Computed values

| formula | space group | system | measured | method | remark | result |
|---|---|---|---|---|---|---|
| Zn3BeSe4 | P-43m | - | - | r²SCAN+rVV10 | - | magnetic moment 0.00 μB/atom |
| cubic Co2WGa | Fm-3m | - | - | r²SCAN | - | formation energy -0.02 eV/atom |
| rhombohedral TlSmSe2 | R-3m | neutral vacant selenium site (Va_Se) | - | r²SCAN | 4f moments left out | change of the net moment by a vacancy 0.00 μB |
| rhombohedral Sc2S3 | R-3c | - | Sc2S3 (Fddd): formation enthalpy -1171.5 kJ/mol (298 K) | r²SCAN | - | formation energy -2.16 eV/atom |
| CaNd2Os3Si9 | Fmm2 | (100) surface | - | r²SCAN | - | surface energy 1.52 J/m2 |
| tetragonal TaB | I4_1/amd | slab: large | - | r²SCAN | −0.29 eV on another face | adsorption energy of H by r2SCAN -0.52 eV |
| monoclinic Y4Hf5N10 | P2/m | (10-2) facet | - | r²SCAN | - | surface energy 1.40 J/m2 |
| rhombohedral Al3RhO6 | R3 | - | - | r²SCAN | - | bulk modulus 251 GPa |
| Ba4La(BO3)3Te | C2221 | - | - | r²SCAN+rVV10 | - | theoretical band gap 3.57 eV |
| tau-Ni20Al3B6 | - | - | - | r²SCAN | - | formation energy -0.40 eV/atom |
| monoclinic Li2Ni2Ga3 | C2/m | (001) facet, no spin | - | r²SCAN | - | work function 3.38 eV |
| TlRuTeO6 | P-31c | - | - | r²SCAN | - | magnetic moment 0.00 μB/atom |
| Ba6Mg7F26 | Immm | (001) surface | - | r²SCAN+rVV10 | - | surface energy 0.82 J/m2 |
| Fe2O3 | Cmc21 | - | Fe2O3 (corundum, R-3c): smallest direct gap 2.58 eV (photoelectrochemical spectral response); Fe2O3 (hematite, R-3c): density 5.26 g/cm³ (from specific gravity) | HSE | - | theoretical least direct gap 4.29 eV; density 3.34 g/cm³; energy above competing phases 66 meV/atom |
| tetragonal ThAu2Al2 | P4/nmm | (112) facet | - | RPBE | - | adsorption energy of N by RPBE -1.55 eV |
| cubic K2TaWO6 | Fm-3m | neutral vacant oxygen site (Va_O) | - | r²SCAN | - | change of the net moment by a vacancy 1.19 μB |